Calculated properties

## Y₂Zr₂O₇ (No. 12)
HSE06 results
calculated band gap: 6.02 eV

## CsVS₂ (No. 15), (001) surface plane, slab thickness = 10.3 Å
HSE06 results
calculated band gap: 1.85 eV

## Ba₄Mo₂S₅O₃ (No. 12)
PBEsol results
calculated band gap: 0.00 eV

## ordered Hf₀.₈Zr₀.₂C (No. 139), (110) surface plane, slab thickness = 4.6 Å
HSE12s results
calculated band gap: 0.00 eV

## Fr₄TlBr₅ (No. 79)
MS0 results
calculated band gap: 4.27 eV

## NaFeO₆I (No. 149), (11-20) surface plane, slab thickness = 5.0 Å
vdW-DF2 results
calculated band gap: 0.34 eV

## tetragonal SrZrO₃ (No. 140)
PBEsol results
calculated band gap: 3.68 eV

## CaMgGa₂Al (No. 119), (100) surface plane, slab thickness = 4.2 Å
HSE06 results
calculated band gap: 0.00 eV